Computed values

At the r2SCAN meta-GGA level, a Zn atom (bonded to 5 O; 3.66 Å from the defect) at an O vacancy holding two H (charge 0; as two H on metals; the missing O was bonded to 1 In, 1 Ga and 1 Zn; nearest metals Zn at 1.9 Å, Ga at 1.9 Å, In at 2.3 Å, Zn at 3.4 Å and Zn at 3.5 Å) in a-InGaZnO (In:Ga:Zn = 5:1:6) (remark: such values missed their lab check; a learned potential made the glass) shows a quadrupole coupling C_Q of ⁶⁷Zn of -24.4 MHz and a field-gradient asymmetry η of 0.28. At the r2SCAN meta-GGA level, F on C's site next to interstitial F in 4H-SiC (space group P63mc) (in its lowest form at each charge) (remark: not checked against measurements) shows a relaxation volume (charge +1, Fermi level at the valence band top) of 11.2 Å³, a relaxation volume (charge +1, Fermi level at the conduction band bottom) of 11.6 Å³, a slope of the formation energy with tensile biaxial strain in the (001) plane (charge +1, Fermi level at the valence band top) of -327 meV/%, a slope of the formation energy with tensile strain under uniaxial stress along [100] (charge +1, Fermi level at the valence band top, minimum over orientations) of -154 meV/% and a slope of the formation energy with tensile strain under uniaxial stress along [100] (charge +1, Fermi level at the valence band top, maximum over orientations) of -84 meV/%. According to r2SCAN meta-GGA, a N-on-Si antisite defect (N(Si)) in β-Si3N4 (spin-polarized, total moment 1 μB at charge state +2 and 0 μB at charge state +1) (remark: a lower electronic state was found; one vibration describes it poorly; one charge would lose its carrier to a band; from an extrapolated curve; such barriers missed their lab check, and real ones can be far lower) has a Marcus capture barrier (hole capture at charge +1) of 0.34 eV. According to scalar-relativistic r2SCAN, a pair of neutral S and In atoms in vacuum (putative electronic ground state) has a highest occupied orbital energy (0.25 Å apart) of -7.02 eV, a highest occupied orbital energy (0.3 Å apart) of -7.54 eV, a highest occupied orbital energy (0.35 Å apart) of -4.48 eV, a highest occupied orbital energy (0.4 Å apart) of -2.53 eV, a highest occupied orbital energy (0.5 Å apart) of -2.04 eV and a highest occupied orbital energy (0.6 Å apart) of -2.30 eV. At the r2SCAN meta-GGA level, a freestanding 0.76-nm-thick (10-10)-oriented thin film of TaN (space group No. 187) (thickness: 6 atomic layers, faces: nonequivalent, top termination: Ta, T: 300 K, current direction: [0001], projection: atomic spheres) shows a share of the ballistic conductance (layer 1 from the top, Ta) of 63.7 %, a share of the ballistic conductance (layer 2 from the top, N) of 5.6 %, a share of the ballistic conductance (layer 3 from the top, Ta) of 12.2 %, a share of the ballistic conductance (layer 4 from the top, N) of 1.1 %, a share of the ballistic conductance (layer 5 from the top, Ta) of 14.0 % and a share of the ballistic conductance (layer 6 from the top, N) of 3.4 %. At the HSE06-D3(BJ) on r2SCAN+rVV10 geometries level, an R-type MoSe2 homobilayer with AbA BcB stacking (at 2 GPa vertical pressure, sites listed from the bottom up, capitals for anions) (remark: not checked against measurements) shows an electrostatic potential step (vacuum above minus below) of -73.0 mV. According to r2SCAN meta-GGA, an In atom (bonded to 5 O; 3.44 Å from the defect) at interstitial H (charge -1; as H on metal; nearest metals Ga at 1.6 Å, Zn at 1.7 Å, In at 3.3 Å, Ga at 3.4 Å and In at 3.4 Å) in InGaZnO4 (amorphous, low density, 5.24 g/cm³) (remark: such values missed their lab check, which had only other elements; a learned potential made the glass; usually not the lowest form at this charge) has a quadrupole coupling C_Q of ¹¹⁵In of -288 MHz and a field-gradient asymmetry η of 0.56. At the PBEsol ΔSCF on r2SCAN+rVV10 geometries level, a Si atom (in C6H17N3Si; bonded to 3 N, and to 2 W of the surface) of reacted SiH(NMe2)3 (split into C6H18N3Si (on W) and H (on W)) on bare W(110) slab (adsorbed at a surface density of 0.88 × 10¹⁴ per cm²) (remark: not checked against measurements; other products may be lower) shows a core-level Si 2p3/2 binding-energy shift (relative to Si bonded to H and 3 N in gaseous SiH(NMe2)3, after adding the adsorbate-free surface's work function) of -0.03 eV. According to r2SCAN meta-GGA, an O atom (bonded to 3 Ga; to 2 Ga without the defect; 3.04 Å from the defect) at an O vacancy (charge 0; the missing O was bonded to 3 Ga; nearest metals Ga at 1.7 Å, Ga at 1.9 Å, Ga at 3.1 Å, Ga at 3.2 Å and Ga at 3.7 Å) in amorphous Ga2O3 (remark: not checked against measurements; a learned potential made the glass; includes a lasting rearrangement of the glass; with the core hole its sign may differ) has an initial-state O 1s binding-energy shift (relative to its element's mean in the defect-free film) of -0.18 eV and an initial-state O 1s binding-energy shift (relative to the same atom without the defect) of 0.34 eV. At the DFT (PBEsol) level, the band of the bend of SiH bonded to three Si (2 modes per cell) at the reacting site before the step Si-H* + HfCl4 → Si-HfCl3* + HCl on Si(100)-(2×1)-H phase with all dimers doubly occupied as H–Si–Si–H (1.2 nm² surface cell) (remark: not checked against measurements) shows an infrared intensity (per cell, field normal to the surface) of 0.2 km/mol. At the r2SCAN meta-GGA level, O interstitial in an amorphous In-Ga mixed oxide (In:Ga = 2:1 by moles of metal) (charge 0, as a peroxide ion, with O bonded to Ga at 1.86 Å, In at 2.17 Å, and O bonded to In at 2.22 Å, In at 2.52 Å) (remark: a learned potential made the glass) shows a O-O bond length of 1.482 Å, a highest harmonic wavenumber of the defect's atoms, with the host held of 869 cm-1 and a mean Bader charge of that O of -0.72 e. According to r2SCAN+rVV10//rev-vdW-DF2, AlF adsorbed on Ir(211) (supercell area of 1.09 nm²) (remark: not checked against measurements) has a mean adsorption energy per adsorbate (negative if bound) (0.9 per nm²) of -4.81 eV, a mean adsorption energy per adsorbate (negative if bound) (5.5 per nm²) of -4.99 eV, a mean adsorption energy per adsorbate (negative if bound) (6.4 per nm²) of -4.85 eV, a mean adsorption energy per adsorbate (negative if bound) (11.0 per nm²) of -4.61 eV, a mean adsorption energy per adsorbate (negative if bound) (11.9 per nm²) of -4.47 eV and a mean adsorption energy per adsorbate (negative if bound) (12.8 per nm²) of -4.34 eV.